With PBEsol, we obtain for NbRu (space group P4/mmm) (r2SCAN structure) (remark: the lattice has imaginary phonons at 295 K in one or more functionals) a ballistic conductance per area (across the (001) plane) of 1.46 ×10¹⁵ S/m², a ballistic conductance per area (across the (100) plane) of 1.31 ×10¹⁵ S/m², a ballistic conductance per area (across the (110) plane) of 1.30 ×10¹⁵ S/m², a ballistic conductance per area (across the (101) plane) of 1.47 ×10¹⁵ S/m² and a ballistic conductance per area (across the (111) plane) of 1.44 ×10¹⁵ S/m².
With r²SCAN + spin-orbit coupling, we obtain for cubic Ru4SrSb12 (space group Im-3) (r2SCAN structure) a ballistic conductance per area (across the (001) plane) of 0.122 ×10¹⁵ S/m², a ballistic conductance per area (across the (110) plane) of 0.128 ×10¹⁵ S/m² and a ballistic conductance per area (across the (111) plane) of 0.129 ×10¹⁵ S/m².
With HSE06, we obtain for orthorhombic PdLa (space group Cmcm) (r2SCAN structure, axes a < c < b) a ballistic conductance per area (across the (001) plane) of 0.691 ×10¹⁵ S/m², a ballistic conductance per area (across the (100) plane) of 0.520 ×10¹⁵ S/m², a ballistic conductance per area (across the (010) plane) of 0.474 ×10¹⁵ S/m², a ballistic conductance per area (across the (110) plane) of 0.533 ×10¹⁵ S/m², a ballistic conductance per area (across the (101) plane) of 0.645 ×10¹⁵ S/m² and a ballistic conductance per area (across the (011) plane) of 0.656 ×10¹⁵ S/m².
With r²SCAN, we obtain for LaPt5 (space group P6/mmm) (r2SCAN structure) a ballistic conductance per area (across the (0001) plane) of 0.879 ×10¹⁵ S/m², a ballistic conductance per area (across the (10-10) plane) of 0.542 ×10¹⁵ S/m², a ballistic conductance per area (across the (11-20) plane) of 0.545 ×10¹⁵ S/m² and a ballistic conductance per area (across the (10-11) plane) of 0.781 ×10¹⁵ S/m².
Calculations on antiperovskite Ti3InC (space group Pm-3m) (r2SCAN structure) with r²SCAN yield a ballistic conductance per area (across the (001) plane) of 0.467 ×10¹⁵ S/m², a ballistic conductance per area (across the (110) plane) of 0.441 ×10¹⁵ S/m² and a ballistic conductance per area (across the (111) plane) of 0.439 ×10¹⁵ S/m².
Calculations on Y3WB7 (space group Cmcm) (r2SCAN structure, axes a < c < b) with PBEsol yield a ballistic conductance per area (across the (001) plane) of 0.102 ×10¹⁵ S/m², a ballistic conductance per area (across the (100) plane) of 0.125 ×10¹⁵ S/m², a ballistic conductance per area (across the (010) plane) of 0.100 ×10¹⁵ S/m², a ballistic conductance per area (across the (110) plane) of 0.125 ×10¹⁵ S/m², a ballistic conductance per area (across the (101) plane) of 0.125 ×10¹⁵ S/m² and a ballistic conductance per area (across the (011) plane) of 0.103 ×10¹⁵ S/m².
Calculations on orthorhombic InLi2 (space group Cmcm) (r2SCAN structure, axes c < a < b) with r²SCAN yield a ballistic conductance per area (across the (001) plane) of 0.562 ×10¹⁵ S/m², a ballistic conductance per area (across the (100) plane) of 0.464 ×10¹⁵ S/m², a ballistic conductance per area (across the (010) plane) of 0.353 ×10¹⁵ S/m², a ballistic conductance per area (across the (110) plane) of 0.457 ×10¹⁵ S/m², a ballistic conductance per area (across the (101) plane) of 0.504 ×10¹⁵ S/m² and a ballistic conductance per area (across the (011) plane) of 0.549 ×10¹⁵ S/m².
Calculations on ZrOsSi (space group Pnma) (r2SCAN structure, axes b < a < c) with r²SCAN (remark: it has a gap, or nearly one, in some functional, so may be no metal) yield a ballistic conductance per area (across the (001) plane) of 0.0531 ×10¹⁵ S/m², a ballistic conductance per area (across the (100) plane) of 0.0500 ×10¹⁵ S/m², a ballistic conductance per area (across the (010) plane) of 0.0524 ×10¹⁵ S/m², a ballistic conductance per area (across the (110) plane) of 0.0516 ×10¹⁵ S/m², a ballistic conductance per area (across the (101) plane) of 0.0549 ×10¹⁵ S/m² and a ballistic conductance per area (across the (011) plane) of 0.0558 ×10¹⁵ S/m².
With r²SCAN, we obtain for tetragonal Ni4Y3B4C3 (space group I4/mmm) (r2SCAN structure) a ballistic conductance per area (across the (001) plane) of 0.287 ×10¹⁵ S/m², a ballistic conductance per area (across the (100) plane) of 0.386 ×10¹⁵ S/m², a ballistic conductance per area (across the (110) plane) of 0.418 ×10¹⁵ S/m², a ballistic conductance per area (across the (101) plane) of 0.385 ×10¹⁵ S/m² and a ballistic conductance per area (across the (111) plane) of 0.417 ×10¹⁵ S/m².
With PBEsol, we obtain for orthorhombic Au2Ca (space group Imma) (r2SCAN structure, axes a < b < c) a ballistic conductance per area (across the (111) plane) of 0.515 ×10¹⁵ S/m².
Calculations on hexagonal Ru12Sc2P7 (space group P-6) (r2SCAN structure) with r²SCAN + spin-orbit coupling yield a ballistic conductance per area (across the (0001) plane) of 0.416 ×10¹⁵ S/m², a ballistic conductance per area (across the (10-10) plane) of 0.176 ×10¹⁵ S/m², a ballistic conductance per area (across the (11-20) plane) of 0.178 ×10¹⁵ S/m² and a ballistic conductance per area (across the (10-11) plane) of 0.384 ×10¹⁵ S/m².
With RPBE, we obtain for TaMoN (space group P4/nmm) (remark: not checked against measurements; the lattice has imaginary phonons at 295 K in one or more functionals) a ballistic conductance per area (across the (001) plane) of 0.215 ×10¹⁵ S/m², a ballistic conductance per area (across the (100) plane) of 0.735 ×10¹⁵ S/m², a ballistic conductance per area (across the (110) plane) of 0.643 ×10¹⁵ S/m², a ballistic conductance per area (across the (101) plane) of 0.686 ×10¹⁵ S/m², a ballistic conductance per area (across the (111) plane) of 0.625 ×10¹⁵ S/m² and a ballistic conductance per area (mean over all planes) of 0.565 ×10¹⁵ S/m².
With LAK, we obtain for Lu2AlSi2 (space group Immm) (r2SCAN structure, axes a < b < c) a ballistic conductance per area (across the (111) plane) of 0.519 ×10¹⁵ S/m².
With r²SCAN, we obtain for orthorhombic TNSe (space group Cmcm) (r2SCAN structure, axes a < b < c) (remark: without dispersion, so weakly bound layers or chains may lie too far apart) a ballistic conductance per area (across the (111) plane) of 0.124 ×10¹⁵ S/m².
Calculations on KIn4 (space group I4/mmm) (r2SCAN structure) with r²SCAN yield a ballistic conductance per area (across the (001) plane) of 0.171 ×10¹⁵ S/m², a ballistic conductance per area (across the (100) plane) of 0.393 ×10¹⁵ S/m², a ballistic conductance per area (across the (110) plane) of 0.375 ×10¹⁵ S/m², a ballistic conductance per area (across the (101) plane) of 0.373 ×10¹⁵ S/m² and a ballistic conductance per area (across the (111) plane) of 0.363 ×10¹⁵ S/m².
Calculations on tetragonal elemental magnesium (space group I4/mmm) (r2SCAN structure) with HSE06 (remark: in the main functional it relaxed into a higher symmetry; the lattice has imaginary phonons at 295 K in one or more functionals) yield a ballistic conductance per area (across the (001) plane) of 0.963 ×10¹⁵ S/m², a ballistic conductance per area (across the (100) plane) of 0.961 ×10¹⁵ S/m², a ballistic conductance per area (across the (110) plane) of 0.964 ×10¹⁵ S/m², a ballistic conductance per area (across the (101) plane) of 0.957 ×10¹⁵ S/m² and a ballistic conductance per area (across the (111) plane) of 0.962 ×10¹⁵ S/m².